{"compound": "TiS2", "space_group": "P-3m1", "system": "-1.2% biaxial strain in the (0001) plane", "method": "PBE+D3(BJ)", "remark": "without LO-TO splitting", "highest-frequency Γ mode without LO–TO splitting [cm⁻¹]": 394}